| formula | space group | functional | formation energy [eV/atom] |
|---|---|---|---|
| orthorhombic Ga6Te5Se | Cmc21 | r2SCAN+rVV10 | -0.45 |
| cubic Nb4RuRh3Ge4 (niobium ruthenium rhodium germanide) | P-43m | r²SCAN | -0.57 |